DFT results

Au4Cu [I4/mmm], neutral Au vacancy defect (next to 8 Au and 4 Cu), 25-atom cell | r²SCAN+SOC | density of states N(E) averaged over approximately E_F ± 0.4 eV 0.273 states/eV per atom
Ca5Ir3O12 [P-62m], P substituting for O (5-fold site), 1 in 24 | hybrid DFT (HSE06) (remark: doubtful: the average over energy may be far from the value at the Fermi level itself, and can even change the other way) | density of states N(E) averaged over approximately E_F ± 0.4 eV 0.241 states/eV per atom
CrNi6Rh [P-6m2], Pd-on-Ni substitution (site 1 of 2), 1 in 18 | DFT (r2SCAN) | density of states N(E) averaged over approximately E_F ± 0.4 eV 1.192 states/eV per atom | spin polarization around the Fermi energy -17.79 % | total spin magnetic moment of the cell 23.3 μ_B | largest local magnetic moment (spin contribution) 2.939 μ_B
rocksalt indium arsenide [Fm-3m], neutral interstitial Fe atom, 32-atom cell | DFT (r2SCAN) | density of states N(E) averaged over approximately E_F ± 0.4 eV 0.435 states/eV per atom | spin polarization around the Fermi energy 6.57 % | total spin magnetic moment of the cell 3.669 μ_B | largest local magnetic moment (spin contribution) 2.760 μ_B